In (indium), (111) slab, ca. 10 Å thick, outermost indium exchanged for magnesium; PBE (remark: doubtful); electronic DOS in a window of about ±0.2 eV centered on the Fermi energy: 0.376 states/eV per atom
α-ThSi2-type strontium disilicide, (100) slab, 4.4 Å slab; rev-vdW-DF2 (remark: doubtful); electronic DOS in a window of about ±0.2 eV centered on the Fermi energy: 0.659 states/eV per atom
HfTiN2 (P4/mmm), (110) surface, 6.6 Å film; PBE; electronic DOS in a window of about ±0.2 eV centered on the Fermi energy: 0.420 states/eV per atom
ordered Zr0.5Ti0.5Se1.5Te0.5 (Pm, #6); r2SCAN+D3(BJ); electronic DOS in a window of about ±0.2 eV centered on the Fermi energy: 0.168 states/eV per atom
Al6TaTi (C2/m, #12), (010) slab, 5.7 Å slab; PBE; electronic DOS in a window of about ±0.2 eV centered on the Fermi energy: 0.718 states/eV per atom
Rh (rhodium), (111) slab, ca. 11 Å thick, outermost rhodium exchanged for gold; LDA; electronic DOS in a window of about ±0.2 eV centered on the Fermi energy: 1.149 states/eV per atom
β1-NiZn (P4/mmm, #123), (110) slab, 5.7 Å slab; PBE; electronic DOS in a window of about ±0.2 eV centered on the Fermi energy: 0.424 states/eV per atom
Ru2Si (Pnma), (001) surface, 7.4 Å film; PBEsol; electronic DOS in a window of about ±0.2 eV centered on the Fermi energy: 0.977 states/eV per atom
L12 TiZn3 (Pm-3m, #221), (111) slab, 8.9 Å slab; PBEsol; electronic DOS in a window of about ±0.2 eV centered on the Fermi energy: 0.848 states/eV per atom
Fe2GaN (P21, #4), (100) slab, 4.1 Å slab; PBEsol; electronic DOS in a window of about ±0.2 eV centered on the Fermi energy: 0.719 states/eV per atom; spin polarisation in the vicinity of the Fermi level: -30.69 %; largest atomic spin magnetic moment: 2.259 μB
tetragonal tungsten disilicide (I4/mmm, #139), (100) slab, 8.1 Å slab; PBE; electronic DOS in a window of about ±0.2 eV centered on the Fermi energy: 0.583 states/eV per atom
FeNi (P-6m2, #187), (11-20) slab, 7.4 Å slab; PBEsol; electronic DOS in a window of about ±0.2 eV centered on the Fermi energy: 1.060 states/eV per atom; largest atomic spin magnetic moment: 2.906 μB
rutile manganese dioxide, (100) slab, 11.1 Å slab; PBEsol (remark: not the ground state); electronic DOS in a window of about ±0.2 eV centered on the Fermi energy: 0.280 states/eV per atom; spin polarisation in the vicinity of the Fermi level: 88.57 %; largest atomic spin magnetic moment: 2.815 μB
CuSbS2 (Pmn21), (100) surface, 5.8 Å film; PBE (remark: doubtful); electronic DOS in a window of about ±0.2 eV centered on the Fermi energy: 0.242 states/eV per atom
Co2NiSi6 (P-3m1), (10-10) surface, 13.1 Å film; PBEsol; electronic DOS in a window of about ±0.2 eV centered on the Fermi energy: 0.368 states/eV per atom
NiCu2 (Immm), (010) surface, 10.6 Å film; vdW-DF-cx; electronic DOS in a window of about ±0.2 eV centered on the Fermi energy: 0.770 states/eV per atom
bcc niobium, (111) slab, 6.7 Å slab; rev-vdW-DF2; electronic DOS in a window of about ±0.2 eV centered on the Fermi energy: 1.043 states/eV per atom
NiAl (nickel monoaluminide), (110) slab, ca. 10 Å thick, outermost aluminum exchanged for iron; PBEsol; electronic DOS in a window of about ±0.2 eV centered on the Fermi energy: 0.779 states/eV per atom; spin polarisation in the vicinity of the Fermi level: -46.73 %; largest atomic spin magnetic moment: 2.972 μB
TiH2 (titanium hydride), (101) slab, thickness ≈ 8 Å; LDA; electronic DOS in a window of about ±0.2 eV centered on the Fermi energy: 0.581 states/eV per atom
dhcp lanthanum, (0001) slab, 9.1 Å slab; WC; electronic DOS in a window of about ±0.2 eV centered on the Fermi energy: 2.076 states/eV per atom
CdPb (P-6m2), (11-20) surface, 6.8 Å film; WC (remark: doubtful); electronic DOS in a window of about ±0.2 eV centered on the Fermi energy: 0.346 states/eV per atom
2H-tantalum disulfide (P63/mmc, #194), ultrathin sheet, 1 ML; r²SCAN; electronic DOS in a window of about ±0.2 eV centered on the Fermi energy: 0.725 states/eV per atom
WC-type niobium nitride, (11-20) slab, 7.4 Å slab; revPBE; electronic DOS in a window of about ±0.2 eV centered on the Fermi energy: 0.567 states/eV per atom
half-Heusler AsMnNi; PBEsol; electronic DOS in a window of about ±0.2 eV centered on the Fermi energy: 0.277 states/eV per atom; mean carrier speed at the Fermi energy: 6.430 10⁵ m/s; spin polarisation in the vicinity of the Fermi level: 99.39 %; largest atomic spin magnetic moment: 3.591 μB